Computed values

| compound | space group | case | theory | remark | result |
|---|---|---|---|---|---|
| BaSr2CaO4 | Cmmm | -0.8% biaxial strain in the (001) plane | r²SCAN | - | total (electronic + ionic) dielectric constant 20.5 |
| inverse perovskite La3InO | - | - | PBEsol | - | density of states within about 0.2 eV of the Fermi energy 0.594 states/eV per atom; Voigt–Reuss–Hill shear modulus 40.40 GPa; Young's modulus (Voigt–Reuss–Hill average) 102.4 GPa; elastic constant C11 135.0 GPa; elastic constant C12 42.70 GPa; elastic constant C44 36.97 GPa |
| Cd1 Mg2 O4 Zn1 | P4mm | - | r²SCAN | - | atomic volume 10.6 Å3/atom |
| Y2ScN2 | Cm | - | PET-OMat-S (machine-learned potential) | - | vt (polycrystal) 3.218 km s⁻¹; Debye temperature ΘD from the average sound velocity 414.7 K |
| O4 Y2 Zn1 | Fd-3m | - | PBEsol | - | electron effective mass m* 0.34 m_0 |
| Cu2 Ga1 Zr1 | Fm-3m | - | r²SCAN | - | crystal density 8.104 g/cc; average nearest-neighbor distance 2.676 Å; lattice parameter along the a axis 6.181 Å; average Cu-site bond length (12 nearest neighbors) 2.814 Å |
| Ge1 Ti1 V1 | P4/nmm | - | HSE06 | doubtful: it includes the strain energy of another functional's geometry | enthalpy of formation -0.69 eV/atom |
| MgCdHg2S4 | Pm | - | MACE-MPA-0 (machine-learned potential) | - | enthalpy of formation -0.58 eV/atom |